## Ni1 P1 (space group P63/mmc), (11-22)-oriented surface, no spin
DFT (r2SCAN) results
γ_surf: 1.00 J/m^2

## Bi12 O28 Re1 Rh1 Ta2 (space group P1)
hybrid DFT (HSE06) results
mean atomic volume: 14.9 Å³ per atom

## In1 Rh1 Ti6 (space group Pm-3)
DFT (r2SCAN) results
remark: the magnetic order is undecided
site magnetic moment (max.): 0.41 μ_B
volume magnetization μ0M: 0.29 T
magnitude of the spin polarization at the Fermi level: 26 %
energy gain of the FM state over the most stable alternative spin configuration: 1 meV per magnetic atom

## Cu1 O4 Tc1 (space group Pbcn)
r2SCAN+U+rVV10 results
calculated minimum direct band gap: 0.54 eV

## LaRhO3 (space group Pbcm)
hybrid DFT (HSE06) results
E_form: -2.29 eV per atom

## Co5 Ge2 Sb1 (space group I4/mcm)
DFT (r2SCAN) results
E_form: 0.15 eV per atom

## Rh2 Te1 Zn1 (space group I4/mmm)
DFT (r2SCAN) results
E_form: -0.34 eV per atom

## Cu1 Li1 Se4 Y2 (space group R3m)
DFT (r2SCAN) results
mean atomic volume: 23.2 Å³ per atom

## Ni1 Rh8 (space group I4/mmm)
DFT (r2SCAN) results
crystallographic density Dx: 12.13 g/cm^3
E_hull (compound itself excluded from the hull): 33 meV atom⁻¹
crystal binding energy relative to isolated atoms: 5.32 eV per atom
electronic DOS g(EF): 1.36 per eV per atom

## O6 Te1 W1 (space group R-3)
r2SCAN+U+rVV10 results
crystallographic density Dx: 7.14 g/cm^3
E_hull (compound itself excluded from the hull): 17 meV atom⁻¹

## Cu1 La1 O2 (space group R-3m)
optB86b-vdW results
calculated E_gap: 2.53 eV

## Mg5Cd3GaSe9 (space group P1)
HSEsol results
net spin moment: 0.00 μ_B/atom

## CsMgScSe2S (space group Cmcm)
r2SCAN+rVV10 results
mean atomic volume: 27.6 Å³ per atom

## Ga4 Y1 Zr1 (space group I-4m2)
DFT (r2SCAN) results
modulus of rigidity (G): 56 GPa
Young's modulus (Y): 138 GPa

## Hf8N (space group P-3m1)
DFT (r2SCAN) results
crystallographic density Dx: 13.13 g/cm^3
E_hull (compound itself excluded from the hull): -2 meV atom⁻¹
crystal binding energy relative to isolated atoms: 6.66 eV per atom
electronic DOS g(EF): 0.54 per eV per atom

## B36 Ni37 (space group C2), (010)-oriented surface, no spin
DFT (r2SCAN) results
γ_surf: 1.55 J/m^2

## Co2 Se13 Ta4 (space group C2/m)
r2SCAN+rVV10 results
E_form: -0.68 eV per atom

## Ga2 In1 Os1 (space group P-421m), (001)-oriented surface
r2SCAN+rVV10 results
remark: may be polar
γ_surf: 1.63 J/m^2

## Al2 Ga4 Mg3 Te12 (space group P1)
DFT (r2SCAN) results
modulus of rigidity (G): 14 GPa
Young's modulus (Y): 34 GPa

## Ac4FeAl3O12 (space group Im-3m)
DFT (r2SCAN) results
net spin moment: 0.00 μ_B/atom

## F6 Lu1 Tl1 (space group R-3)
DFT (r2SCAN) results
bulk elastic modulus: 8 GPa

## Ga1 Hf3 Ni4 Sn3 Ta1 (space group P-42m)
DFT (r2SCAN) results
modulus of rigidity (G): 88 GPa
Young's modulus (Y): 221 GPa

## Ca1 Hg2 Pd9 (space group R-3m)
DFT (r2SCAN) results
mean atomic volume: 17.6 Å³ per atom

## UCo2B2 (space group I4/mmm)
DFT (PBEsol) results
E_form: -0.42 eV per atom